First-principles data

crystal	space group	system	functional	result
α-NiMoO4	C2/m	+2.4% biaxial strain in the (001) plane, other dimensions held	HSE06 hybrid DFT	mean NN distance 1.830 Å; shortest Ni nearest-neighbour distance 2.054 Å; largest Ni–ligand distance in the first coordination shell 2.137 Å
SnCd₃SeTe₃	R3m, rhombohedral	at the lattice parameters of Pb₃SnSeTe₃	GGA-PBEsol	mean NN distance 2.876 Å; mean distance d_avg of the 6 nearest atoms from the Cd site 3.187 Å
AlMo₃C₂ MAX phase	-	at the lattice parameters of Mo₃GaC₂	r2SCAN meta-GGA	mean NN distance 2.222 Å; mean distance d_avg of the 12 nearest atoms from the Al site 2.930 Å
MoNb₂TaC₄	Cm, monoclinic	shear strain of +1.8% between the [100] and [010] directions	r2SCAN meta-GGA	mean NN distance 2.188 Å; shortest Nb nearest-neighbour distance 2.180 Å; largest Nb–ligand distance in the first coordination shell 2.308 Å
Ni₂ZrGe	P6₃/mmc, hexagonal	+2.4% biaxial strain parallel to (0001), zero out-of-plane strain	r2SCAN meta-GGA	mean NN distance 2.535 Å; shortest Ni nearest-neighbour distance 2.478 Å; largest Ni–ligand distance in the first coordination shell 2.745 Å
IrBa₂O₄	I4/mmm, tetragonal	+2% biaxial strain parallel to (001), zero out-of-plane strain	r2SCAN meta-GGA	mean NN distance 2.237 Å; shortest O nearest-neighbour distance 2.052 Å; largest O–ligand distance in the first coordination shell 2.065 Å
AlAuTi	P6₃/mmc, hexagonal	+1.5% biaxial strain parallel to (101̄0), zero out-of-plane strain	r2SCAN meta-GGA	mean NN distance 2.680 Å; shortest Al nearest-neighbour distance 2.559 Å; largest Al–ligand distance in the first coordination shell 2.965 Å
Ag₂TeCl₆	R3̄, rhombohedral	+1% biaxial strain parallel to (112̄0), zero out-of-plane strain	r2SCAN+D3(BJ)	mean NN distance 2.584 Å; shortest Cl nearest-neighbour distance 2.561 Å
RhCaO₆Br	P312, trigonal	+2.4% biaxial strain parallel to (0001), zero out-of-plane strain	HSE06 hybrid DFT	mean NN distance 1.912 Å; shortest Ca nearest-neighbour distance 2.419 Å; largest Ca–ligand distance in the first coordination shell 2.419 Å
Mn5Si3-type Y₅Si₃	-	at the lattice parameters of Y₅Ge₃	r2SCAN meta-GGA	mean NN distance 2.959 Å; mean distance d_avg of the 11 nearest atoms from the Si site 3.228 Å
Sb2InSn	P4/mmm	-3% biaxial strain in the (001) plane, other dimensions held	r2SCAN meta-GGA	mean NN distance 2.959 Å; shortest In nearest-neighbour distance 2.959 Å; largest In–ligand distance in the first coordination shell 3.064 Å
InAu	Pnma, orthorhombic	uniaxial [100] strain of +3.6%, laterally clamped	r2SCAN meta-GGA	mean NN distance 2.841 Å; shortest Au nearest-neighbour distance 2.841 Å; largest Au–ligand distance in the first coordination shell 2.978 Å
C₁₀H₆As₄O₄	Fmmm, orthorhombic	+2.4% biaxial strain parallel to (001), zero out-of-plane strain	r2SCAN+D3(BJ)	mean NN distance 1.272 Å; shortest H nearest-neighbour distance 0.973 Å; largest H–ligand distance in the first coordination shell 1.076 Å
AuMnSe₄	P2/m, monoclinic	120° spin-spiral state	GGA-PBEsol	mean NN distance 2.431 Å
C12H12Br2Cl2CuN2	P-1	+3% biaxial strain in the (001) plane, other dimensions held	HSE06+D3	mean NN distance 1.293 Å; shortest H nearest-neighbour distance 1.084 Å; largest H–ligand distance in the first coordination shell 1.094 Å
MnAl	Pm-3m	+2.4% biaxial strain in the (001) plane, other dimensions held	GGA-PBEsol	mean NN distance 2.565 Å; shortest Al nearest-neighbour distance 2.565 Å; largest Al–ligand distance in the first coordination shell 2.565 Å
ZrCa₅BaO₈	Immm, orthorhombic	at the lattice parameters of BaSr₅ZrO₈	HSE06 hybrid DFT	mean NN distance 2.360 Å; mean distance d_avg of the 6 nearest atoms from the Ca site 2.568 Å
B27 TiSi	-	shear strain of +4.5% between the [010] and [001] directions	r2SCAN meta-GGA	mean NN distance 2.448 Å; shortest Ti nearest-neighbour distance 2.543 Å; largest Ti–ligand distance in the first coordination shell 2.753 Å
Zn₄FeTi₅	P4/mmm, tetragonal	at the lattice parameters of Zr₅FeZn₄	GGA-PBEsol	mean NN distance 2.809 Å; avg. 1NN shell distance (Ti site) 2.917 Å
cubic Mg₂Ge	-	uniaxial [001] strain of +2%, laterally clamped	HSE06 hybrid DFT	mean NN distance 2.779 Å; shortest Mg nearest-neighbour distance 2.779 Å; largest Mg–ligand distance in the first coordination shell 2.779 Å
Bi₂LaIn₂Ag	P3̄m1, trigonal	at the lattice parameters of AgLi₂LaBi₂	GGA-PBEsol	mean NN distance 2.938 Å; mean distance d_avg of the 7 nearest atoms from the In site 2.965 Å
LiMgCoPb	F-43m	on the lattice of LiMgPtPb	GGA-PBEsol	mean NN distance 2.843 Å; mean distance d_avg of the 8 nearest atoms from the Co site 2.843 Å
NiCo₃Pt	R3m, rhombohedral	uniaxial [010] strain of +1.5%, laterally clamped	GGA-PBEsol	mean NN distance 2.463 Å; shortest Ni nearest-neighbour distance 2.438 Å; largest Ni–ligand distance in the first coordination shell 2.660 Å
Cu₅TiAs	P4/mmm, tetragonal	at the lattice parameters of TiNi₅As	r2SCAN meta-GGA	mean NN distance 2.406 Å; avg. 1NN shell distance (Cu site) 2.512 Å
ZnMgO₂	I4̄2d, tetragonal	+1.5% biaxial strain parallel to (001), zero out-of-plane strain	GGA-PBEsol	mean NN distance 1.992 Å; shortest O nearest-neighbour distance 1.989 Å; largest O–ligand distance in the first coordination shell 2.000 Å
Co₄Pd₄Si₃Ge	I4mm, tetragonal	at the lattice parameters of Pd₄Pt₄Si₃Ge	GGA-PBEsol	mean NN distance 2.406 Å; mean distance d_avg of the 12 nearest atoms from the Co site 2.681 Å
TaVCTe₂	P3m1, trigonal	at the lattice parameters of VTaCSe₂	r2SCAN+D3(BJ)	mean NN distance 2.354 Å; mean distance d_avg of the 3 nearest atoms from the Te site 2.698 Å
V₂WC	Cmcm, orthorhombic	at the lattice parameters of NbV₂C	r2SCAN meta-GGA	mean NN distance 2.245 Å; mean distance d_avg of the 15 nearest atoms from the W site 2.770 Å
GaAlAu₁₀Sr₂	P4̄m2, tetragonal	uniaxial [001] strain of -3%, laterally clamped	r2SCAN meta-GGA	mean NN distance 2.774 Å; shortest Au nearest-neighbour distance 2.583 Å; largest Au–ligand distance in the first coordination shell 3.257 Å
TlMg₂SbN₄	Pmn2₁, orthorhombic	at the lattice parameters of Mg₂InSbN₄	HSE06 hybrid DFT	mean NN distance 2.027 Å; mean distance d_avg of the 4 nearest atoms from the Tl site 2.222 Å
MgHg₂SeTe₂	P3m1, trigonal	at the lattice parameters of Hg₂CdSeTe₂	r2SCAN meta-GGA	mean NN distance 2.770 Å; mean distance d_avg of the 4 nearest atoms from the Mg site 2.736 Å
Sn₃PdRh₂La₂	Amm2, orthorhombic	+2% biaxial strain parallel to (001), zero out-of-plane strain	r2SCAN meta-GGA	mean NN distance 2.843 Å; shortest La nearest-neighbour distance 3.426 Å; largest La–ligand distance in the first coordination shell 3.621 Å